Computed values

monoclinic ScCeCl₅ (space group P2₁/m) by r²SCAN+U → net spin moment 0.29 μB/atom
tetragonal Ga₁₂AgSc₃ (space group P4/mmm) by DFT (r2SCAN) → Re ε_r at 633 nm wavelength -20, Im(ε) at 633 nm 36
orthorhombic GaCo₂Nb₂ (space group Immm) by DFT (r2SCAN) → net spin moment 0.00 μB/atom
ScPoBr (space group Pmmn) by r²SCAN+rVV10 → d_NN(Sc–Br) 2.67 Å, d_NN(Sc–Po) 2.99 Å